We ran TASK on r²SCAN geometries on P-doped 3C-SiC (F-43m) with 6.25% of the Si sites substituted (3.0×10²¹ cm⁻³) (periodic neutral impurities, r2SCAN lattice of the undoped host, spin-orbit coupling neglected) (remark: not checked against measurements) and found that its ε$_F$ − ε$_c$ for the undoped host with a jellium background at matched electron concentration is 1.040 eV.

We ran r²SCAN on a Zn atom (bonded to 4 O; 3.24 Å from the defect) at an O vacancy holding one H (charge -1; as H on metal; the missing O was bonded to 2 In and 1 Ga; nearest metals Ga at 1.5 Å, In at 1.8 Å, In at 2.3 Å, Zn at 3.1 Å and Zn at 3.2 Å) in a-InGaZnO$_4$ obtained at a quenching rate of 3 K ps⁻¹ (remark: such values missed their lab check; a learned potential made the glass; it may ionize in a larger cell; metals trap two of the electrons, and in HSE06 such forms are almost never as stable as charge +1) and found that its ⁶⁷Zn quadrupole coupling C_Q (eQV_zz/h) is -19.3 MHz and its asymmetry parameter η of the electric field gradient tensor is 0.79.

We ran ωB97M-V/SMD//B3LYP-D4 with 12 explicit outer waters on the aqueous protolysis reaction [Ru(NH$_2$OH)(H$_2$O)$_5$]³⁺ ⇄ [Ru(NH$_2$OH)(OH)(H$_2$O)$_4$]²⁺ + H⁺ (ligand, in any protonation state: hydroxylamine) (remark: this method missed its lab check; the method's mean absolute error on like measurements is 1.6 log units; a structure keeps a stray imaginary mode) and found that its pKa value at 25 °C is -0.8 and its standard Gibbs free energy of reaction at 25 °C is -4.4 kJ mol⁻¹.

When the reaction MoCl5 → MoCl4* + Cl* at a full inhibitor layer of butyltrihydroxysilane (bound by Si(nBu)(OH)3 → SiC4H11O3* + ½ H2; 5.6 per nm²) on bare TiN(100) slab (A = 1.78 nm², P = 10 Pa) is calculated with transition-state theory on r²SCAN+rVV10 (remark: not checked against measurements; a surface atom is drawn up, over an unknown barrier; from a constrained structure, not a true saddle; with estimated vibrations), the log10 γ (γ = reaction probability per collision) at 400 °C is -37.0.

When an O atom (bonded to 2 Ga and 1 Zn; 3.55 Å from the defect) at an O vacancy (charge +2; the missing O was bonded to 3 Ga; nearest metals Ga at 2.0 Å, Ga at 2.2 Å, Ga at 2.4 Å, Zn at 3.1 Å and Ga at 3.1 Å) in amorphous gallium-zinc oxide (2:1 Ga:Zn) is calculated with LAK on r²SCAN geometries (remark: such values missed their lab check; a learned potential made the glass), the C_Q (e²qQ/h) of ¹⁷O is 5.71 MHz.

When AuMe3(PMe3) adsorbed on α-cristobalite SiO2(101) with 4.9 single silanols per nm² (0.61 intact molecules per nm²) is calculated with r²SCAN+rVV10 (remark: this method missed its lab check), the E$_{ad}$ (negative values indicate attraction to the surface) is -0.99 eV.

When wurtzite GaN doped with 8.33% B on the cation sites ((0001) film under +2% biaxial strain, one quasirandom Ga$_{44}$B$_4$N$_{48}$ supercell, lowest of the unconstrained polarization-reversal paths found, 48 f.u. reversed) is calculated with GGA-PBEsol (remark: not checked against measurements), the barrier height for polarization switching is 99.9 meV per formula unit.

We ran r²SCAN-D4//ωB97X-D3(BJ) on the gas-phase dissociative ionization e⁻ + InH3(OMe2) → InH2(OMe2)⁺ + H + 2 e⁻ (remark: not checked against measurements) and found that its thermochemical reaction threshold ΔE(0 K) is 8.69 eV.

We ran r²SCAN on Ta at the (10$\bar{1}$1)[1$\bar{2}$10] symmetric tilt grain boundary of hcp Ru (Γ = 1/0.66 atoms/nm²) (remark: not checked against measurements) and found that its surface segregation energy from a substitutional site in bulk Ru, solute left at its as-cleaved site (negative if bound) is -0.02 eV.

We ran r²SCAN+rVV10 on an antiparallel bilayer of InSe in AbbA BaaB stacking (site letters run upward through the stack, cations lowercase and anions uppercase) (remark: not checked against measurements) and found that its vacuum-aligned VBM (upper-side vacuum as zero, at 0.15 of the Γ-to-K path) is -5.961 eV, its contribution of layer 1 from the bottom to the valence band maximum is 50 %, its contribution of layer 2 from the bottom to the valence band maximum is 50 %, its Γ-point CB edge position vs. top vacuum level is -4.412 eV, its layer-projected weight of the conduction band minimum (CBM) on layer 1 from the bottom is 50 % and its layer-projected weight of the conduction band minimum (CBM) on layer 2 from the bottom is 50 %.

We ran LAK + Boltzmann transport on P-3m1 Pt2Al3(01-12) under a thin melt-quenched SiO2 layer (film areal density 40×10¹⁴ cm⁻², averaged over 2 structural models, A = 151 Å²) (remark: the same calculation in r2SCAN missed its lab check on pure metals; a learned potential made the layer) and found that its 1 - p (0 for a specular surface) is 0.891, its dρ/d(1/t) per surface in the thick-film limit, averaged over transport directions is 25.95 μΩ cm nm, its dρ/d(1/t) per surface in the thick-film limit, J ∥ [2$\bar{1}$$\bar{1}$0] is 21.39 μΩ cm nm and its dρ/d(1/t) per surface in the thick-film limit, J ∥ [01$\bar{1}$$\bar{1}$] is 30.50 μΩ cm nm.

When a free pair of neutral silicon and scandium atoms (lowest electronic state found, relative to the separated-atom limit) is calculated with scalar-relativistic CCSD(T) (remark: not checked against measurements), the V(r = 1.6 Å) is 5.051 eV, the V(r = 1.8 Å) is 1.312 eV, the V(r = 2 Å) is -0.399 eV and the V(r = 2.2 Å) is -1.289 eV.

We ran DD-r²SCAN on Si on the N site complexed with an interstitial H atom in β-Si$_3$N$_4$ (ground-state configuration in each charge state) (remark: the pair may not be bound; not checked against measurements) and found that its ΔV$_{rel}$ (q = +2, E$_F$ = E$_V$) is 17.9 Å^3, its defect relaxation volume in charge state +2 at E$_F$ = E$_{CBM}$ is 22.4 Å^3, its strain derivative of the defect formation energy, dE_f/dε, for biaxial tension in the (001) plane, q = +2, E$_F$ at the VBM is -772 meV/% and its rate of change of formation energy with axial tensile strain, stress applied along [100] only, charge +2, electron chemical potential at the valence band maximum is -222 meV/%.

When the dissociative attachment process e + TiBr$_4$ → Br + TiBr$_3$⁻ in the gas phase is calculated with PBE0-D3(BJ)//ωB97X-D3(BJ) (remark: not checked against measurements), the thermochemical reaction threshold ΔE(0 K) is 0.90 eV.

When the reaction PH3(g) → PH2* + H* (dissociative adsorption) at two neighbouring top atoms (bare Si and bare Si) on otherwise H-covered Si(111) (1.15 nm² cell) is calculated with rev-vdW-DF2//r²SCAN+rVV10 (remark: r2SCAN+rVV10 missed its lab check on barriers), the surface reaction barrier from the adsorbed reactant, E$_{act}$ is 0.10 eV, the ΔE‡ measured from the infinitely separated reactants is -1.04 eV and the reverse barrier is 1.58 eV.

When CH3Br adsorbed on Si-terminated TaSi2(10-12) is calculated with rev-vdW-DF2, the ZPE change on adsorption is 0.02 eV, the Bader charge on the adsorbate (net) is 0.00 e, the work function change upon adsorption at one adsorbate per 1.53 nm² is -0.52 eV and the highest harmonic vibrational frequency of the adsorbate is 3104 1/cm.

When Si on P's site in zinc-blende AlP (space group F-43m) (charge -1, no free-carrier scattering, 1e20 defects/cm³) is calculated with HSE06 (partly with r²SCAN force constants) + T-matrix and Boltzmann transport (remark: the same calculation in r2SCAN missed its lab check on dopants that give free carriers; the change in the bonds probably reaches beyond the atoms calculated), the phonon thermal conductivity at 300 K with the defect's mass mismatch but unchanged force constants is 105 W m-1 K-1.

When the reaction HF(g) → F(surface) + 1/2 H2(g) on F adsorbed on clean Cu(110), coverage 2.8 nm⁻² (surface unit cell of 0.72 nm²) is calculated with rev-vdW-DF2//r²SCAN+rVV10 (remark: r2SCAN+rVV10 missed its lab check), the ΔE$_r$ averaged over coverage from 0 to this value is -0.43 eV.

When the reaction O3* → O2* + O* on Rh(211) is calculated with rev-vdW-DF2 (remark: this method missed its lab check; it probably has a faster way to split; no saddle, as the path falls straight to the products), the forward barrier on the proposed reaction coordinate, measured from the adsorbed reactant is 0.03 eV and the apparent activation energy along the proposed path, relative to the reactant in the gas phase is -3.02 eV.

We ran r²SCAN on a Zn atom (bonded to 3 O; 3.17 Å from the defect) at an O vacancy holding one H (charge +1; as H on metal; the missing O was bonded to 2 Ga and 1 Zn; nearest metals Ga at 1.8 Å, Zn at 2.3 Å, Ga at 2.3 Å, Zn at 3.1 Å and Ga at 3.1 Å) in amorphous mixed oxide of indium, gallium and zinc in the atomic proportions 1:3:6 (remark: not checked against measurements; a learned potential made the glass; without the cell's charged background, about 0.2 eV higher per unit of positive charge; with the core hole its sign may differ) and found that its initial-state Zn 1s core-level binding energy shift relative to the Zn average in the defect-free film is 0.87 eV and its Zn 1s BE shift (initial state only, same atom, defective minus pristine) is 0.15 eV.

When aqueous CH2N4 (singlet, protonated at ring N; ligand, in any protonation state: tetrazolate) is calculated with ωB97M-V/SMD//B3LYP-D4 with 12 explicit outer waters, the mean net charge of the outer water shell from IAO population analysis is -0.08 e.

When the gas-phase reaction HfCl3(OSiMe3) → HfCl3 + OSiMe3 is calculated with ωB97M(2)//PBE0-D3(BJ) (remark: not checked against measurements), the bond dissociation enthalpy at 298 K is 595.4 kJ mol⁻¹.

We ran HSE06 on r²SCAN geometries on an In atom (bonded to 5 O; 2.56 Å from the defect) at an O vacancy holding one H (charge +1; as H on metal; the missing O was bonded to 2 In and 2 Ga; nearest metals In at 2.0 Å, Ga at 2.3 Å, In at 2.3 Å, Ga at 2.4 Å and In at 2.9 Å) in amorphous mixed oxide of indium, gallium and zinc in the atomic proportions 3:2:1 (remark: such values missed their lab check, which had only other elements; a learned potential made the glass) and found that its indium-115 quadrupolar coupling C_Q is 74 MHz.

We ran transition-state theory on ωB97M-V//r²SCAN+rVV10 on the reaction Hf(NEtMe)4 → HfC12H32N4(H)* (in which the surface's O-H bond parts, with what it took from the surface in brackets; Hf(NEtMe)4 = tetrakis(ethylmethylamido)hafnium) at a full inhibitor layer of aniline (bound by aniline + OH* → C6H6N* + H2O; 4.2 per nm²), less one molecule per cell, on amorphous HfO$_2$ surface with an OH density of 6.7 nm⁻² (A = 1.19 nm², P = 10 Pa) (remark: not checked against measurements; crowded by its periodic images; one patch of a glass that a learned potential made; the product can fall back, so it assumes a further step that takes 1 s; with estimated vibrations) and found that its base-10 logarithm of the per-site net rate in s⁻¹ at 150 °C, assuming no competing reactions is -3.7, its base-10 logarithm of the per-site net rate in s⁻¹ at 250 °C, assuming no competing reactions is -6.9 and its base-10 logarithm of the per-site net rate in s⁻¹ at 350 °C, assuming no competing reactions is -9.0.